## C-type yttrium oxide, Hf at the Y position paired with Al at the Y position, charge 0, spin 1/2, on the Y site with 6 O at a mean 2.28 Å and the Y site with 6 O at a mean 2.28 Å, about C1 symmetry, nucleus: Y with 6 O at 2.26 to 2.35 Å, 3.8 Å from the atom with the most spin
r²SCAN on HSE06 geometries results
remark: hardly checked against measurements for such a metal; the orbital term is left out, and may be large; the isotropic part lacks core polarization
A_iso(⁸⁹Y): -18.6 MHz
anisotropic ⁸⁹Y hyperfine parameter b (A∥ = a + 2b): -2.79 MHz

## sapphire (alumina), Y at the Al position paired with La at the Al position, charge +1, spin 1/2, about C1 symmetry, nucleus: Y with 10 O at 2.02 to 3.06 Å, part of the defect, 2.51 Å from the atom with the most spin
HSE06 results
remark: the isotropic part lacks core polarization
A_iso(⁸⁹Y): 7.62 MHz
anisotropic ⁸⁹Y hyperfine parameter b (A∥ = a + 2b): -0.31 MHz

## HZO (HfZrO₄) [Pc, monoclinic], Y at the Zr position, polar orthorhombic phase, Hf and Zr in alternate (001) planes, charge +1, spin 1, about C1 symmetry, nucleus: Y with 8 O at 2.14 to 3.04 Å, part of the defect, 2.38 Å from the atom with the most spin
DD-PBE0 on HSE06 geometries results
remark: a lower, rearranged state exists; the isotropic part lacks core polarization
A_iso(⁸⁹Y): 2.19 MHz
anisotropic ⁸⁹Y hyperfine parameter b (A∥ = a + 2b): -0.33 MHz

## baddeleyite-type hafnium oxide, Y at the Hf position paired with C at the O position, charge +2, spin 1/2, on the O site with 3 Hf at a mean 2.08 Å, about C1 symmetry, nucleus: Y with 6 O at 2.14 to 2.29 Å and 1 C at 2.66 Å, part of the defect, 2.66 Å from the atom with the most spin
DD-PBE0 on HSE06 geometries results
remark: the isotropic part lacks core polarization
A_iso(⁸⁹Y): 1.78 MHz
anisotropic ⁸⁹Y hyperfine parameter b (A∥ = a + 2b): -0.22 MHz

## alpha-quartz GeO2 [P3121], Y on Ge's site, charge +2, spin 3/2, about C1 symmetry, nucleus: Y with 7 O at 1.98 to 2.81 Å, part of the defect, 3.3 Å from the atom with the most spin
r²SCAN on HSE06 geometries results
remark: a lower, rearranged state exists; a state with opposed spins is lower; the ground state is unsure; the isotropic part lacks core polarization
A_iso(⁸⁹Y): 3.86 MHz
anisotropic ⁸⁹Y hyperfine parameter b (A∥ = a + 2b): -0.19 MHz